Computed values

With SevenNet-0 (machine-learned potential), we obtain for ordered AlP0.4As0.6 [#160] an elastic stiffness coefficient c44 of 32.18 GPa, a Poisson's ratio (Voigt–Reuss–Hill average) of 0.299, an empirically estimated Vickers hardness of 5.404 GPa, a longitudinal sound velocity vl (polycrystalline) of 6.312 km/s, a polycrystalline transverse sound velocity of 3.381 km/s and a Debye temperature from elastic wave velocities of 399.0 K.
Calculations on Al5GaN6 [P31m] with WC yield a ΔH_mix relative to GaN (P63mc) and AlN (P63mc) of 0.149 meV per atom.
With SevenNet-0+D3(BJ) (machine-learned potential), we obtain for AsO5Ta [#62] a cell volume per atom of 16.1 Å3/atom.
With HSEsol, we obtain for the (110) surface of Bi2CdSi [#122] (4.6 Å film) a VBM depth below vacuum of 4.94 eV.
Calculations on the (111) surface of L12 LaTl3 [Pm-3m] (8.3 Å film) with DFT (PBEsol) yield an average nearest-neighbor distance ⟨dNN⟩ of 3.293 angstrom, a z_max − z_min of the slab's atomic positions of 5.649 angstrom and a minimum distance between any two atoms of 3.248 angstrom.
With DFT (PBE), we obtain for Be3MgO4 [#156] a ΔHf of -2.55 eV/atom.
Calculations on the (11-20) surface of InAlPAs [R3m] (10.3 Å film) with DFT (PBE) yield an average nearest-neighbor distance ⟨dNN⟩ of 2.458 angstrom, a z_max − z_min of the slab's atomic positions of 9.156 angstrom and a minimum distance between any two atoms of 2.360 angstrom.
With DFT-LDA, we obtain for hexagonal Pt2Si a mean density of states in a window of roughly ±0.4 eV centred on EF of 0.224 states/eV per atom.